Simulation summary

According to r2SCAN, a substitutional Ru impurity at the Al site in α-aluminum oxide (charge state -1) has a Ru–O distance to the 6 nearest O neighbors of 2.07 Å and a force constant k of the Ru–O stretch (6 nearest O atoms) of 11.7 eV/Å².